formula  space group  functional  remark  result
P-3m1 BaMg2Bi2(0001) on I4/mmm Ba2SnO4(001)  -  r2SCAN+rVV10 with HSE06 band edges  -  E_v(BaMg₂Bi₂) - E_v(Ba₂SnO₄) 3.78 eV; E_c(BaMg₂Bi₂) - E_c(Ba₂SnO₄) -0.0753 eV
P-43m Cu3TaTe4(110) on I-42d CuInSe2(110)  -  r2SCAN+rVV10  -  work per unit area to separate the interface into two free surfaces 0.616 J/m²; smallest cross-interface atomic separation 2.34 Å; interfacial dipole -0.179 eV
orthorhombic SrRuO₃ (101) on a rock-salt TbN (100) substrate  -  r2SCAN+rVV10  -  smallest cross-interface atomic separation 2.17 Å; interfacial dipole 1.44 eV
cubic NaBr (110) on a cubic BaSnO₃ (110) substrate, fit 3  -  r2SCAN+rVV10  -  work per unit area to separate the interface into two free surfaces 1.01 J/m²; smallest cross-interface atomic separation 2.13 Å; interfacial dipole -1.25 eV
fcc Ag (111) on an orthorhombic YAlO₃ (110) substrate, fit 3  -  r2SCAN+rVV10  -  smallest cross-interface atomic separation 2.36 Å; interfacial dipole 0.772 eV
cubic Li₂S (110)/tetragonal SnO₂ (100) interface  -  r2SCAN+rVV10 with HSE06 band edges  -  E_v(Li₂S) - E_v(SnO₂) 2.17 eV; E_c(Li₂S) - E_c(SnO₂) 3.65 eV
cubic Tl₂PtCl₆ (111)/SiO₂ (001) (P4₁2₁2) interface, fit 3  -  r2SCAN+rVV10 with HSE06 band edges  -  E_v(Tl₂PtCl₆) - E_v(SiO₂) 1.25 eV; E_c(Tl₂PtCl₆) - E_c(SiO₂) -3.74 eV
R-3m CdCN2(01-12) on I4/mmm BaO2(001)  -  r2SCAN+rVV10 with HSE06 band edges  -  E_v(CdCN₂) - E_v(BaO₂) 0.338 eV; E_c(CdCN₂) - E_c(BaO₂) 0.0787 eV
orthorhombic Nb₃B₄ (001)/orthorhombic FeP₂ (010)  -  r2SCAN+rVV10 with HSE06 band edges  this method failed a lab check: a barrier's change between two metals on one substrate  n-type Schottky barrier height 0.386 eV; p-type Schottky barrier height 1.23 eV
Cr/BP (110) Schottky contact  -  r2SCAN with HSE06 band edges  this method failed a lab check: a barrier's change between two contacts on one III–V crystal; this method failed a lab check: a barrier's change between two nitrides or other such compounds on Si or Ge  n-type Schottky barrier height 0.980 eV; p-type Schottky barrier height 0.967 eV
tetragonal Zn₃P₂ (100) on a tetragonal CuGaSe₂ (110) substrate  -  r2SCAN+rVV10  -  work per unit area to separate the interface into two free surfaces 1.36 J/m²; smallest cross-interface atomic separation 2.25 Å; interfacial dipole -0.122 eV
Zn4Se3S  P-43m  an estimate of the branch point (r2SCAN)  -  branch-point energy relative to the valence band maximum 1.32 eV
cubic ScAl₃ (111) on a Chevrel-phase Mo₃Te₄ (10-11) substrate  -  r2SCAN+rVV10  -  work per unit area to separate the interface into two free surfaces 1.13 J/m²; smallest cross-interface atomic separation 2.69 Å; junction contact potential -0.716 eV
orthorhombic InS (010) on a cubic GaAs (110) substrate  -  r2SCAN+rVV10  -  work per unit area to separate the interface into two free surfaces 1.04 J/m²; smallest cross-interface atomic separation 2.27 Å; interfacial dipole 1.23 eV
orthorhombic Bi₂GeO₅ (110) on a tetragonal CuGaSe₂ (110) substrate  -  r2SCAN+rVV10  -  work per unit area to separate the interface into two free surfaces 0.903 J/m²; smallest cross-interface atomic separation 1.90 Å; interfacial dipole -2.01 eV
half-Heusler TmNiSb (110) on a hexagonal MoTe₂ (0001) substrate  -  r2SCAN+rVV10  -  work per unit area to separate the interface into two free surfaces 0.769 J/m²; smallest cross-interface atomic separation 2.51 Å; interfacial dipole -0.448 eV
P63/mmc AuSn(0001) on I-42d AgGaTe2(101)  -  r2SCAN+rVV10 with HSE06 band edges  this method failed a lab check: a barrier's change between two metals on one substrate  n-type Schottky barrier height 0.741 eV; p-type Schottky barrier height 0.318 eV
trigonal HfSe₂ (0001)/orthorhombic BaZnOS (110) interface, fit 3  -  r2SCAN+rVV10 with HSE06 band edges  -  E_v(HfSe₂) - E_v(BaZnOS) -0.450 eV; E_c(HfSe₂) - E_c(BaZnOS) -2.83 eV
tetragonal Bi₂O₂Se (103)/foordite SnNb₂O₆ (11-1) interface  -  r2SCAN+rVV10 with HSE06 band edges  -  E_v(Bi₂O₂Se) - E_v(SnNb₂O₆) -0.261 eV; E_c(Bi₂O₂Se) - E_c(SnNb₂O₆) -1.79 eV
cuprite Cu₂O (111) on a hexagonal K₃Sb (0001) substrate  -  r2SCAN+rVV10  -  work per unit area to separate the interface into two free surfaces 1.18 J/m²; smallest cross-interface atomic separation 2.46 Å; interfacial dipole 3.17 eV
SrHfO₃/La₀.₅Y₀.₅Sc₀.₂₅In₀.₇₅O₃ heterojunction on SrHfO₃(001)  -  a dielectric-dependent hybrid with spin–orbit coupling  this method failed a lab check: barrier for electrons  E_c(La₀.₅Y₀.₅Sc₀.₂₅In₀.₇₅O₃) - E_c(SrHfO₃) -0.498 eV
hexagonal TiSe (10-10) on a hexagonal Pd₂Si (10-10) substrate  -  r2SCAN+rVV10  -  work per unit area to separate the interface into two free surfaces 2.11 J/m²; smallest cross-interface atomic separation 2.53 Å; junction contact potential -0.751 eV
Fm-3m Al(110) on Pm-3n Nb3Sn(110), fit 4  -  r2SCAN+rVV10  -  work per unit area to separate the interface into two free surfaces 4.43 J/m²; smallest cross-interface atomic separation 2.66 Å; junction contact potential 0.333 eV
Pm-3n W(110) on Cmcm Fe3Al2Si4(010)  -  r2SCAN+rVV10  -  work per unit area to separate the interface into two free surfaces 5.25 J/m²; smallest cross-interface atomic separation 2.46 Å; junction contact potential -0.442 eV